| Compound | System | Theory | Conduction band minimum below the vacuum level [eV] |
|---|---|---|---|
| barium orthostannate | (001) film, about 13 Å thick, with Pb for the outermost Ba | HSE06@PBE | 2.5 |